Simulation summary

compound	symmetry	functional	lowest optical phonon at the zone centre (negative if imaginary) [cm⁻¹]
AgMo	P4/mmm, tetragonal	PET-OMat-S (machine-learned potential)	116.8
Nb₂Ta₃C₅	C2/m, monoclinic	PET-OMat-S (machine-learned potential)	101.5
CaMg₂PBi	P3m1, trigonal	MACE-MPA-0+D3(BJ) (machine-learned potential)	103.0
NbSrSbS₆	P312, trigonal	MACE-MPA-0 (machine-learned potential)	-52.50